DFT results

compound & space group & case & functional & remark & result \\
\hline
CsPtF6 & - & (11-20) film, about 8 Å thick (on the ordered crystal's own axes), with Cl for the outermost F & hybrid DFT (HSE06) & - & work function Φ 7.67 eV \\
CsICl6 & R-3m & neutral Li interstitial, 32-atom cell, from the pure elements & DFT (r2SCAN) & doubtful: the cell's symmetry or starting geometry may have kept it from a lower structure & E$_{form}$ -2.45 eV \\